Simulation summary

Calculations on Cu(P(CH3)3) adsorbed on Al-terminated θ-CuAl2(001) precovered with 8.2 O per nm² (1.83 nm² surface supercell) with rev-vdW-DF2 (remark: the surface itself rearranges; the layer rearranges into a lower form than its reference; the layer has a lower arrangement that the search missed; the search may have missed a lower arrangement of the layer) yield a shortest Cu_ads–Cu_surf distance of 2.31 Å, a nearest-neighbour Cu_ads–Al_surf distance of 2.50 Å, an adsorbate Cu–P bond length of 2.19 Å and an adsorbate C–P bond length of 1.83 Å.